Calculated properties

Ag1 In8 Mg2 (P4/mmm) | r²SCAN | resistivity–mean free path product along the worst axis: 10.9 ×10⁻¹⁶ Ω m²
InAlRuO6 (P-31c) | r²SCAN | resistivity–mean free path product along the worst axis: 51.9 ×10⁻¹⁶ Ω m² | spin polarization of the current: 100 %